First-principles data

Formula & Theory & Remark & Electron injection barrier [eV] & Hole injection barrier [eV] & experimental value \\
\hline
CoSi$_2$/GaP (110) Schottky contact & r²SCAN with HSE06 band edges & this method failed a lab check: a barrier's change between two contacts on one III–V crystal; this method failed a lab check: a barrier's change between two nitrides or other such compounds on Si or Ge & 1.33 & 0.902 & - \\
hexagonal C (0001) deposited on trigonal MgI$_2$ (0001) & r²SCAN+rVV10 with HSE06 band edges & this method failed a lab check: a barrier's change between two metals on one substrate & 1.70 & 2.43 & - \\
Tl/InP (110) Schottky contact & r²SCAN with HSE06 band edges & this method failed a lab check: a barrier's change between two contacts on one III–V crystal; this method failed a lab check: a barrier's change between two nitrides or other such compounds on Si or Ge & 0.373 & 0.964 & - \\
cubic ZrN (100) deposited on hexagonal GaN (10$\bar{1}$0) & r²SCAN+rVV10 with HSE06 band edges & this method failed a lab check: a barrier's change between two metals on one substrate & 1.38 & 1.82 & - \\
Ba/In$_2$AsP (110) Schottky contact & r²SCAN with HSE06 band edges & this method failed a lab check: a barrier's change between two contacts on one III–V crystal; this method failed a lab check: a barrier's change between two nitrides or other such compounds on Si or Ge & -0.108 & 0.859 & - \\
monolayer GaTe on Ti(0001) & r²SCAN+rVV10 with HSE06 band edges & this method failed a lab check: a barrier's change between two contacts, against spectra & 0.669 & 1.45 & - \\
Zn on Si(111) & r²SCAN with HSE06 band edges & - & 0.739 & 0.380 & Zn on Si: Schottky barrier for electrons 0.75 eV (300 K, n-type), Schottky barrier for holes 0.5 eV (p-type) \\
C15 YNi$_2$ (110) deposited on cubic BeS (110) & r²SCAN+rVV10 with HSE06 band edges & this method failed a lab check: a barrier's change between two metals on one substrate & 1.54 & 2.53 & - \\